Simulation summary

Task: estimate the DD-RSH-CAM result for the Al_{Si} defect in β-Si3N4 (remark: this charge state isn't settled).
Answer: nearest-neighbor Al-N distance (charge state +1) 1.80 Å and Al displacement from the ideal lattice site, charge state +1 0.11 Å

Q: What does r2SCAN+rVV10 give for Be/Si co-substituted wurtzite AlN with cation-site fractions of 16.7% Be and 16.7% Si (stress-free, Al32Be8Si8N48 SQS supercell, one configuration)?
A: The mean BEC of N perpendicular to c is -2.52 e and the mean Z*_33 of N (3 ∥ c) is -2.66 e.